First-principles data

oxygen vacancy with an added hydrogen atom near the interface of Al2O3 deposited on cation-terminated In0.5Ga0.5As(001), 0.1 Å into the In0.5Ga0.5As from interface 1, its upper cation-terminated (001) face against Al2O3 by hybrid DFT (HSE06) (remark: one site in one model; the passivant doesn't stay bonded at the defect; this method missed its lab check) -> isotropic In-115 hyperfine coupling of the atom with the most spin (charge state 0) 8494.8 MHz
W on Ga's site with added H near the interface of amorphous SiO2 on amorphous InGaZnO4 (model 2), 1.8 Å into the amorphous InGaZnO4 from interface 1 by hybrid DFT (HSE06) (remark: one site in one model; the passivant doesn't stay bonded at the defect; this method missed its lab check) -> isotropic In-115 hyperfine coupling of the atom with the most spin (charge state +3) 7386.9 MHz